First-principles data

Q: What does PET-OMAD-S (machine-learned potential) give for bromellite (BeO) (strained +1.8% in shear between [11-20] and [0001])?
A: The mean phonon thermal conductivity κph at a temperature of 300 K is 319.5 W/(m·K), the lattice thermal conductivity perpendicular to the c axis at room temperature is 320.0 W/(m·K), the κph ∥ c at room temperature is 318.5 W/(m·K) and the mean phonon thermal conductivity κph at room temperature, excluding phonon-isotope scattering is 325.7 W/(m·K).
In experiments on unstrained BeO (P63mc), the thermal conductivity is 260 W/(m K) (ceramic, 293 K) and the thermal conductivity is 2.1 W/(cm K) (ceramic, 98% BeO). In experiments on unstrained BeO (bromellite, P63mc), the thermal conductivity is 370 W/(m K) (in the basal plane).

Q: What does r2SCAN give for B1 GaN (remark: doubtful: two programs disagree under PBEsol)?
A: The mean phonon thermal conductivity κph at a temperature of 300 K is 12.58 W/(m·K) and the mean phonon thermal conductivity κph at room temperature, excluding phonon-isotope scattering is 12.65 W/(m·K).
When GaN (phase not stated) is measured, the thermal conductivity is 2.3 W/(cm K) (single crystal, freestanding bulk, low dislocation density).

Task: estimate the PET-MAD-S 1.6 (machine-learned potential) result for delafossite AlAgO2 in R-3m, rhombohedral.
Answer: mean phonon thermal conductivity κph at a temperature of 300 K 43.49 W/(m·K), lattice thermal conductivity perpendicular to the c axis at room temperature 45.86 W/(m·K), κph ∥ c at room temperature 38.76 W/(m·K) and mean phonon thermal conductivity κph at room temperature, excluding phonon-isotope scattering 44.05 W/(m·K)

Task: estimate the r2SCAN result for zinc-blende GeC in F-43m, cubic.
Answer: mean phonon thermal conductivity κph at a temperature of 300 K 267.1 W/(m·K) and mean phonon thermal conductivity κph at room temperature, excluding phonon-isotope scattering 1101 W/(m·K)